First-principles data

Zn_5 on fully CH₃-terminated Si(111) (one CH₃ on each top Si atom), lowest-lying isomer found, unreacted with the support by r²SCAN+rVV10 (remark: this method missed its lab check) -> binding energy per atom against isolated adatoms (positive if bound) 0.33 eV, energy to detach one atom as an isolated adatom 0.33 eV, energy per atom relative to the bulk metal 1.25 eV, binding energy per atom against free atoms (positive if bound) 0.44 eV, energy to split into adsorbed clusters of 3 and 2 atoms 0.99 eV